Ca$_x$Sr$_{1-x}$O (x = 0.631) [Fm$\bar{3}$m], random alloy
functional: r2SCAN meta-GGA
mixing energy per atom (ΔE$_{mix}$): 30.8 meV per atom
regular-solution interaction parameter: 0.264 eV per shared site
crystallographic density D$_x$: 4.06 g/cc
unit-cell volume increase over the Vegard value: 0.5 %

AlSc$_2$(0001) [P6$_3$/mmc], terminated by a half layer of Sc, with ScAl beneath
functional: r2SCAN meta-GGA
on-site magnetic moment μ of the outermost Sc atoms: 0.56 μB

o-P$_2$O$_5$(010), terminated by a half layer of O, with O and P beneath
functional: r2SCAN meta-GGA
shift of the outer O atoms toward the vacuum, relative to the slab midplane: 0.11 Å

1T-TiS2 [P-3m1], interstitial Li
functional: r2SCAN+rVV10 with HSE06 band edges
ε(+/0) − E$_v$: 0.62 eV
E$_c$ − ε(+/0): 0.00 eV

Si$_2$N$_2$O [Cmc2$_1$], F–N complex (F$_\text{O}$–N$_\text{O}$)
functional: r2SCAN meta-GGA
remark: F_O–N_O(-2) has rearranged away from the named sites
metastable ε(−/2−) − E$_v$: 2.96 eV

CsI4 [P21/c], (001) surface, ending in CsI over I
functional: r2SCAN+rVV10
shift of the outer I atoms toward the vacuum, relative to the slab midplane: 0.10 Å
shift of the outer Cs atoms toward the vacuum, relative to the slab midplane: -0.22 Å

BeZn$_2$O$_3$ [Imm2], O-site vacancy (V$_\text{O}$), Wyckoff position 2b at (0, 0.5, 0.3)
functional: r2SCAN with HSE06 band edges
remark: further charges may be stable
ε(2+/+) − E$_v$: 2.04 eV
E$_c$ − ε(2+/+): 1.53 eV
ε(+/0) − E$_v$: 2.14 eV
E$_c$ − ε(+/0): 1.43 eV

Zn3P2S8 [P-4n2], Zn vacancy, site 2a at 0 0 0
functional: r2SCAN with HSE06 band edges
remark: further charges may be stable
no. of unpaired electrons for defect charge 0: 0.00
no. of unpaired electrons for defect charge -1: 1
no. of unpaired electrons for defect charge -2: 0.00

GaInZnO$_4$ [R3m], Ag atom occupying a Zn lattice site (Ag$_\text{Zn}$)
functional: r2SCAN with HSE06 band edges
no. of unpaired electrons for defect charge +1: 0.00
no. of unpaired electrons for defect charge 0: 1
no. of unpaired electrons for defect charge -1: 0.00

AlTi$_2$O [P6$_3$/mmc], dilute Ge solute
functional: r2SCAN meta-GGA
remark: it replaces Al
dissolution energy at saturation: 0.53 eV
misfit volume ΔV: -1.7 Å³ per solute atom

InBiBa$_2$S$_5$(100) [Cmc2$_1$], InBiBa2S5-terminated, with InBiBa2S5 beneath, from the bulk band edges
functional: HSE06 hybrid DFT
electron affinity (EA): 3.00 eV

HfMgSe$_3$ [Cmc2$_1$]
functional: r2SCAN+rVV10
energy of exfoliation: 15.7 meV/Å^2
per-atom exfoliation energy: 40 meV per atom
E$_{exf}$ (lower-energy stacking): 16.5 meV/Å^2
ionisation energy of the monolayer: 6.63 eV